Computed values

hydroxylated wurtzite ZnO(0001) with 5.6 bridging OH/nm², reaction O-ZnEt* → O-ZnH* + CH2=CH2 (β-hydride elimination; following O-H* + ZnEt2 → O-ZnEt* + C2H6; the grafted Zn is bonded to one O and one OH of the surface), periodic surface cell, 1.08 nm²
functional: r²SCAN+rVV10
remark: not checked against measurements; the polar slab has an unscreened field
reaction energy (to the separated products): 1.48 eV
reaction energy (to the separated products, at the best site found): 1.30 eV
reaction energy (to the adsorbed products, before desorption): 1.03 eV
desorption energy of the gaseous product: 0.45 eV

amorphous oxide of In and Ga in the atomic ratio 1:5, O atom (neighbours Ga at 1.87 Å (which has 4 O), Ga at 1.93 Å (4 O), Ga at 2.01 Å (4 O); 1.69 Å from the defect) at an O vacancy (charge +2; the missing O was bonded to 3 Ga; nearest metals Ga at 1.7 Å, Ga at 2.1 Å, Ga at 2.2 Å, Ga at 2.4 Å and Ga at 3.2 Å)
functional: DFT (r2SCAN)
remark: not checked against measurements; a learned potential made the glass; without the cell's charged background, about 0.2 eV higher per unit of positive charge; with the core hole its sign may differ
initial-state O 1s binding-energy shift (relative to its element's mean in the defect-free film): 1.10 eV
initial-state O 1s binding-energy shift (relative to the same atom without the defect): 1.36 eV

Ru (0001), bare, reaction [C4H9S]* + HfCpCl3 → Cl* + [C4H9S]Hf(C5H5)Cl2 (HfCpCl3 = trichloro(cyclopentadienyl)hafnium) at a full inhibitor layer of butanethiol (bound by BuSH → C4H9S* + ½ H2; 5.7 per nm²), less one molecule per cell,, simulation cell cross-section 1.57 nm²
functional: rev-vdW-DF2//r²SCAN+rVV10
remark: not checked against measurements
reaction energy (from the separated reactants to the separated products): 0.77 eV

unsupported 6-cation-layer (100) slab cleaved from ferroelectric o-ZrO2 (Pca21), biaxially strained by +1.5%, bare surfaces, polar axis [001]
functional: PBEsol on r²SCAN+rVV10 geometries
remark: not checked against measurements
energy of the equally strained crystal that it was cut from relative to the bulk monoclinic (P21/c) phase without strain: 77.9 meV per cation

hydroxylated monoclinic HfO2(-111), with 2.3 terminal OH and 2.3 bridging OH per nm², surface O atom (bonded to 2 H and Hf; donating an H bond to O; 0.2 Å above the adsorbate-free surface's top heavy atom) beside intact adsorbed Mo(CO)6, coverage 0.76 per nm²
functional: r²SCAN+rVV10
remark: a bond of the surface opens
bond length O-H: 0.97 Å
bond length O-Hf: 2.26 Å
hydrogen-bond length from H to its acceptor (donated to O): 2.09 Å

H + IrCl(CO)3 → HCl + Ir(CO)3 (abstraction, gas phase)
functional: ωB97M-V//ωB97X-D3(BJ)
Eckart tunneling factor at the highest transition state (100 °C): 1
Eckart tunneling factor at the highest transition state (200 °C): 1
Eckart tunneling factor at the highest transition state (300 °C): 1
Eckart tunneling factor at the highest transition state (400 °C): 1

a-In–Ga–Zn–O with cation ratio In:Ga:Zn = 1:3:2, Zn atom (neighbours O at 1.86 and 1.89 Å; nearest metal Ga at 2.79 Å; 1.39 Å from the defect) at an O vacancy holding one H (charge 0; as H on metal; the missing O was bonded to 2 Ga and 1 Zn; nearest metals Zn at 1.4 Å, Ga at 1.9 Å, Ga at 2.3 Å, Zn at 3.1 Å and Zn at 3.7 Å)
functional: HSE06 on r²SCAN geometries
remark: a learned potential made the glass; this form is never the stable one in HSE06
net s spin on the atom (in its PAW sphere): 0.043 electrons
net p spin on the atom (in its PAW sphere): 0.057 electrons
net d spin on the atom (in its PAW sphere): 0.016 electrons

Si–N bond cleavage in Si(OSiH3)(NH2)2-NHSiH3 (silicon oxynitride cluster model) by H2O in aqueous solution, pure water, 3 explicit water molecules added, via the associative pathway
functional: r²SCAN-D4/SMD//B3LYP-D4
remark: this method missed its lab check; ωB97M-V's Si-N barriers are far below those from measured etch rates
Gibbs energy barrier at 25 °C (largest rise from the reactants or any minimum reached first): 69.4 kJ/mol
log10 of the Eyring rate per bond in s⁻¹ (25 °C, in pure water): 0.6

the gas-phase dissociation SiF(OH)3 → SiF(OH)2 + OH
functional: CCSD(T)//ωB97X-D3(BJ)
remark: not checked against measurements
bond dissociation energy at 0 K: 5.94 eV

low-density non-crystalline InGaZnO4 (mass density 4.75 g/cm³), O atom (neighbours Zn at 1.94 Å (which has 4 O), Ga at 1.95 Å (4 O), In at 2.13 Å (5 O), In at 2.44 Å (5 O); 2.93 Å from the defect) at an O vacancy (charge +1; the missing O was bonded to 1 In and 3 Zn; nearest metals In at 2.1 Å, Zn at 2.1 Å, Zn at 2.4 Å, Zn at 3.0 Å and Zn at 3.1 Å)
functional: HSE06 on r²SCAN geometries
remark: not checked against measurements; a learned potential made the glass; it may ionize in a larger cell; this form is never the stable one in HSE06
isotropic ¹⁷O hyperfine coupling: -82.8 MHz
principal ¹⁷O hyperfine value (smallest in size): -76.7 MHz
principal ¹⁷O hyperfine value (middle in size): -77.2 MHz
principal ¹⁷O hyperfine value (largest in size): -94.6 MHz

Ba-substituted m-phase Hf0.5Zr0.5O2 (P21/c) with a Ba cation fraction of 3.12% and a compensating O-vacancy fraction of 1.56%, relaxed lattice parameters and positions (zero stress), one Zr16Hf15BaO63 SQS, no configurational averaging
functional: hybrid DFT (HSE06)
remark: not checked against measurements
calculated band gap (counting any defect levels): 5.40 eV

CO on the 2×1 Ge(100) surface, each dimer half OH- and half H-terminated, with the OH ends all on one side of the row, 0.78 intact molecules per nm²
functional: r²SCAN+rVV10
remark: at best metastable, as a reacted form is lower in r2SCAN+rVV10
net Bader charge on the adsorbate: 0.01 e
vacuum level shift on adsorption: -0.05 eV

fluorinated m-HfO2(-111) with 18.3 F/nm², reaction Hf* + 4 F* + 4 SiCl4(g) → Hf vacancy + HfCl4(g) + 4 SiFCl3(g) at a top Hf atom (originally bonded to already come out onto the surface, 6.3 Å from its site, and has 6 F), restructured surface, 1.31 nm² supercell
functional: RPBE//r²SCAN+rVV10
remark: r2SCAN+rVV10 missed its lab check on which materials etch; the surface has many rebuilt forms, and lower ones may exist; the surface is metastable, as it has a lower form
overall reaction energy per atom removed: 0.09 eV

gaseous Al(vinyl)3, name: trivinylaluminium
functional: ωB97M-V without VV10//ωB97X-D3(BJ)
dipole moment: 0.00 D

diamond cubic Si (space group Fd-3m), interstitial Hf, charge +2, spin 1, about C3v symmetry, nucleus: Si with 4 Si at 2.35 to 2.36 Å, 5.96 Å from the atom with the most spin, mean of 3 alike
functional: r²SCAN on HSE06 geometries
remark: the ground state is unsure; the isotropic part lacks core polarization
isotropic ²⁹Si hyperfine coupling a: -7.19 MHz
axial ²⁹Si hyperfine coupling b (A∥ = a + 2b): -0.34 MHz

a shorted capacitor of wurtzite Al0.67Sc0.33N (0001) between N-ended WN(0001) electrodes, 8 cation planes thick, ordered alloy with zigzag chains of the rarer cation, NiAs-type WN strained to fit the film, abrupt single-domain model, at the interface that the polarization points away from
functional: r²SCAN+rVV10
remark: not checked against measurements; an electrode reconstructed
areal density of contacts from the film's Sc to the electrode's W: 10.9 per nm²
shortest length of contacts from the film's Sc to the electrode's W: 3.64 Å
mean length of contacts from the film's Sc to the electrode's W: 3.72 Å

O_i in a-In-Ga-Zn-O (In:Ga:Zn = 1:4:1), at a site where it rests at charge 0 as a peroxide ion, with O bonded to Ga at 2.06 Å, In at 2.26 Å, Zn at 2.29 Å, and O bonded to Ga at 1.97 Å, In at 2.17 Å, Fermi level at the conduction band minimum, against ½O2
functional: DFT (r2SCAN)
remark: a learned potential made the glass; not checked against measurements, and a related check on crystals missed; a single hole may be bound too weakly; one site in one model
formation energy (charge -1): 0.39 eV

AlMo3 (space group #223), Cl hopping between interstitial positions, Cl surrounded by 1 Al and 3 Mo at the rate-determining saddle point for three-dimensional diffusion
functional: DFT (r2SCAN)
shortest Cl-Al distance: 2.06 Å
shortest Cl-Mo distance: 2.15 Å
distance of Cl from the nearest ideal Al site: 1.50 Å
length of Cl's hop: 2.47 Å

polar orthorhombic (Pca21) ZrO2 with Ti on 6.25% of the cation sites, (111) film at +3% biaxial strain, one quasi-random Zr30Ti2O64 cell, uniform polarization reversal with the polar and spacer layers swapping roles
functional: DFT (LDA)
remark: not checked against measurements; the polar phase is strongly distorted
energy of the reversed state relative to the start, with the dopants left in place: 0.0 meV per formula unit
spontaneous polarization (half the charge switched along c): 41.7 μC/cm²

the gas-phase dissociative electron attachment e⁻ + GaF3(NHMe2) → GaF3⁻ + HNMe2
functional: ωB97M-V//ωB97X-D3(BJ)
remark: not checked against measurements
thermochemical threshold energy at 0 K: -0.03 eV

bare Cu(111) versus hydroxylated monoclinic ZrO2(-111), with 4.5 bridging OH per nm², initial uptake of dichlorobis(cyclopentadienyl)hafnium with no inhibitor, precursor at 10 Pa
functional: transition-state theory on r²SCAN+rVV10 (no better than guessing on published processes)
remark: this method missed its lab check on sticking probabilities; first steps on ideal surfaces, not a film's selectivity; the limits are for a further step that takes 1 s or no time; this approach missed its lab check on selectivity; uptake on Cu(111) may be too high
lower limit of log10 of the uptake rate on Cu(111) over that on ZrO2 (150 °C): -3.1
lower limit of log10 of the uptake rate on Cu(111) over that on ZrO2 (250 °C): -4.5
lower limit of log10 of the uptake rate on Cu(111) over that on ZrO2 (350 °C): -5.3
upper limit of log10 of the uptake rate on Cu(111) over that on ZrO2 (150 °C): 0.0
upper limit of log10 of the uptake rate on Cu(111) over that on ZrO2 (250 °C): 0.8
upper limit of log10 of the uptake rate on Cu(111) over that on ZrO2 (350 °C): 2.3

wz-AlN:Mg,Zr with 16.7% Mg and 16.7% Zr as percentages of all cation sites, (0001) film, -2% epitaxial strain, one Al32Mg8Zr8N48 SQS supercell
functional: r²SCAN+rVV10
mean Born effective charge of N (perpendicular to c): -2.69 e
mean Born effective charge of N (along c): -2.83 e

the Ti-terminated rock-salt TiN(111) / C54 TiSi2(001) junction, listed from the bottom up, matched at 7:3 surface cells, strained by up to 2.3%, each crystal's close-packed rows turned from the last one's by 18°, with a the shortest axis and c the longest
functional: LAK + Landauer transport
remark: the same calculation in r2SCAN missed its lab check on sharp joins of pure metals; an idealized interface
specific resistance: 1.65 fΩ m²
mean electron reflection probability (incident from the lower TiN): 74.4 %
mean electron reflection probability (incident from the upper TiSi2): 38.4 %
Landauer conductance per area: 0.3407 ×10¹⁵ S/m²

Mo (110), bare, bis(ethylcyclopentadienyl)ruthenium adsorbed on a full inhibitor layer of (dimethylamino)trimethylsilane (bound by SiMe3(NMe2) → SiC5H14N* + ½ H2; 2.0 per nm²), less one molecule per cell,, simulation cell cross-section 1.54 nm²
functional: transition-state theory on r²SCAN+rVV10
remark: not checked against measurements; with estimated vibrations
Arrhenius activation energy of molecular desorption (250 °C): 2.91 eV
log10 of the prefactor of molecular desorption in s⁻¹ (250 °C): 18.4
log10 of the rate constant of molecular desorption in s⁻¹ (150 °C): -16.3
log10 of the rate constant of molecular desorption in s⁻¹ (250 °C): -9.6
log10 of the rate constant of molecular desorption in s⁻¹ (350 °C): -5.1

corundum-type gallia, Na_Ga defect
functional: hybrid DFT (HSE06)
remark: a charge may not be stable; the carriers may be the host's own; the host's gap may be too narrow
transition level above valence band (+2/+1): 0.72 eV
transition level below conduction band (+2/+1): 3.92 eV
transition level above valence band (+1/0): 0.86 eV
transition level below conduction band (+1/0): 3.78 eV

Pt-site Cu in free-standing 1T-PtSe2 single layer
functional: rev-vdW-DF2
most stable charge with Fermi level in mid gap: 0.00 e

initially clean Cu(111) surface with Cl at a coverage of 4.6 × 10¹⁴ cm⁻², recoil ejection of CuCl from the surface, kick along the outward normal to the group CuCl as a whole with ligands that it shared with its neighbours, which has 9 Cu-Cu and 2 Cl-Cu bonds to the surface and whose Cu lies 1.82 Å below the highest atom, 0.66 nm² cell at 0 K
functional: DFT (r2SCAN)
remark: this method missed its lab check on differences between elements' cohesive energies
frozen-atom removal energy (to take neutral CuCl far away with every atom frozen): 4.84 eV

the gas-phase reaction SnCl3(NSi2H6) → SnCl3 + NSi2H6, NSi2H6: disilylamido
functional: CCSD(T)//PBE0-D3(BJ)
remark: not checked against measurements
bond dissociation enthalpy at 298 K: 338.7 kJ/mol

gas-phase addition MoO2(acac)2 + HCl → MoO(acac)2(OH)Cl, acac: acetylacetonate
functional: ωB97X-D3(BJ)
reaction entropy at 298 K and 1 bar: -143.5 J/(mol K)
zero-point contribution to the reaction enthalpy: 11.3 kJ/mol

TaBr5* + SiH3* → TaBr4* + SiH3Br* on TaSi2(10-12) (Si termination)
functional: optB88-vdW//rev-vdW-DF2
remark: this method puts whole depositions too far uphill
reaction energy (each species adsorbed separately): 0.35 eV

amorphous SiO2 with 4.1 OH per nm², reaction Hhfac → hfac* + H* (by O-H scission, opening one of the surface's Si-O bonds; Hhfac = hexafluoroacetylacetone (enol)), 1.45 nm² cell
functional: r²SCAN+rVV10
remark: one patch of a glass that a learned potential made; the slab has a lower form
length of the new H-O bond in the product: 0.97 Å
length of the new O-Si bond in the product: 1.65 Å

ferroelectric LiTaO3 (space group R3c), Sn on Ta's site
functional: hybrid DFT (HSE06)
remark: the host's gap is unsure; not checked against measurements
transition level above valence band (+3/-1): 1.06 eV
transition level below conduction band (+3/-1): 4.43 eV